Calculated properties

We ran r2SCAN-L on Au5Zn3 intermetallic (P4/mmm) (remark: doubtful: it includes the strain energy of another functional's geometry) and found that its ΔHf is -0.1 eV atom⁻¹.

We ran DFT-PBEsol on ordered Mg0.25Cd0.75S0.5Se0.5 (R3m) (+3% biaxial strain in the (0001) plane, other dimensions held) and found that its strain-induced change in total energy is 17.46 meV per atom and its average of the two in-plane principal stresses (tension taken as positive) is 4.531 GPa.

When Ca2Pd3AgIn4 intermetallic (P-4m2) is calculated with TM (remark: doubtful: it includes the strain energy of another functional's geometry), the ΔHf is -0.4 eV atom⁻¹.

We ran SCAN on TaW2Pb (Ama2) (remark: doubtful: it includes the strain energy of another functional's geometry) and found that its ΔHf is 0.6 eV atom⁻¹.